Computed values

According to PBE+U, tetragonal Lu2Cr2O7 [I4_1/amd, No. 141] has a cell parameter a of 7.007 Å and a unit cell dimension c of 9.930 Å.
At the r2SCAN+D3(BJ) level, 1T-SnSSe shows a cell volume per atom of 24.5 Å³/atom.